formula, symmetry, case, method, remark, result
Ge4Se3S, P-1, "W on Ge's site, an ordered alloy, on the 2i site with 1 S + 2 Se neighbours at a mean 2.53 Å", HSE06, -, emission FWHM at 300 K for hole capture in charge state 0 0.30 eV
tetragonal barium titanate, -, point defect Mnᵢ, DD-RSH-CAM, the perfect host is probably unstable at 0 K; a lower state may be missing; this method missed its lab check on levels, emission FWHM at 300 K for hole capture in charge state +2 0.80 eV
zinc-blende CdS, F-43m, interstitial Fe, DD-RSH-CAM, a lower state may be missing; a charge may not be stable; this method missed its lab check on levels, full width at half maximum of the emission band at 300 K for electron capture at charge +3 0.42 eV
ordered Mg₀.₅Zn₀.₅Se, P4̄m2, "point defect Cr_Zn, ordered alloy", DD-RSH-CAM, this method missed its lab check on levels, full width at half maximum of the emission band at 300 K for electron capture at charge +1 0.40 eV
MgZn7Se8, F-43m, "Ru on Zn's site, an ordered alloy, on the 4b site with 4 Se neighbours at a mean 2.47 Å", DD-RSH-CAM, -, emission FWHM at 300 K for hole capture in charge state -1 0.24 eV
HfSiO4, I41/amd, Pb on Hf's site, HSE06, a charge may not be stable, emission FWHM at 300 K for hole capture in charge state -1 0.73 eV
ferroelectric lithium niobate, -, point defect Rh_Nb, DD-RSH-CAM, -, full width at half maximum of the emission band at 300 K for electron capture at charge -1 0.76 eV
cadmium telluride, -, point defect Bi_Te, DD-RSH-CAM, this method missed its lab check on levels, full width at half maximum of the emission band at 300 K for electron capture at charge 0 0.32 eV
cubic zinc sulfide, -, point defect Cu_Zn, HSE06, this method missed its lab check on levels, full width at half maximum of the emission band at 300 K for electron capture at charge 0 0.29 eV
MgZn3Se4, P-43m, "Sc on Zn's site, an ordered alloy", DD-RSH-CAM, this method missed its lab check on levels, emission FWHM at 300 K for hole capture in charge state 0 0.33 eV
magnesium aluminate spinel, Fd3̄m, point defect Coᵢ, HSE06, a lower state may be missing; this method missed its lab check on levels, emission FWHM at 300 K for hole capture in charge state +1 0.79 eV
ordered AlSb₀.₅As₀.₅, P4̄m2, "point defect Ge_Sb, ordered alloy", DD-RSH-CAM, not converged with the cell's size; this method missed its lab check on levels, full width at half maximum of the emission band at 300 K for electron capture at charge 0 0.29 eV
cubic Sc2O3, Ia-3, "Fe on Sc's site, on the 8a site with 6 O neighbours at a mean 2.12 Å", HSE06, this method missed its lab check on levels, emission FWHM at 300 K for hole capture in charge state -1 0.70 eV
ordered Ga₀.₇₅Al₀.₂₅P, P4̄3m, "point defect Co_Al, ordered alloy", HSE06, this method missed its lab check on levels, full width at half maximum of the emission band at 300 K for electron capture at charge 0 0.23 eV
GaAl3P4, P-43m, "Ni on Al's site, an ordered alloy", HSE06, this method missed its lab check on levels, full width at half maximum of the emission band at 300 K for electron capture at charge 0 0.27 eV
ordered In₀.₂₅Al₀.₇₅P, P4̄3m, "point defect Mn_Al, ordered alloy", HSE06, this method missed its lab check on levels, full width at half maximum of the emission band at 300 K for electron capture at charge 0 0.27 eV
zinc telluride, -, point defect Rh_Zn, HSE06, -, full width at half maximum of the emission band at 300 K for electron capture at charge 0 0.28 eV
Zn4SeS3, P-43m, "Sb on Zn's site, an ordered alloy", DD-RSH-CAM, -, emission FWHM at 300 K for hole capture in charge state 0 0.43 eV
rhombohedral lanthanum aluminate, -, point defect W_La, HSE06, -, emission FWHM at 300 K for hole capture in charge state 0 0.63 eV
ferroelectric lithium tantalate, -, point defect Ag_Li, HSE06, a charge may not be stable, full width at half maximum of the emission band at 300 K for electron capture at charge +1 0.76 eV
ScAl7N8, Cm, "Ca on Sc's site, an ordered alloy", HSE06, a lower state may be missing; not checked against measurements, full width at half maximum of the emission band at 300 K for electron capture at charge 0 0.62 eV
tausonite (strontium titanate), -, point defect Rh_Ti, DD-RSH-CAM, -, full width at half maximum of the emission band at 300 K for electron capture at charge 0 0.71 eV
alpha-arsenic triselenide, -, "point defect Ni_As, 4e site, 3-fold Se coordination, ⟨d⟩ = 2.42 Å", HSE06, this method missed its lab check on levels, full width at half maximum of the emission band at 300 K for electron capture at charge 0 0.29 eV
ordered AlSb0.75As0.25, P-43m, "Bi dopant on an Al site, an ordered alloy", DD-RSH-CAM, -, full width at half maximum of the emission band at 300 K for electron capture at charge +1 0.18 eV
boron nitride, F4̄3m, point defect Br_N, DD-RSH-CAM, -, emission FWHM at 300 K for hole capture in charge state +1 0.83 eV
Aurivillius-phase strontium bismuth tantalate, Cmc2₁, point defect Li_Sr, DD-RSH-CAM, a charge may not be stable; this method missed its lab check on levels, full width at half maximum of the emission band at 300 K for electron capture at charge 0 0.75 eV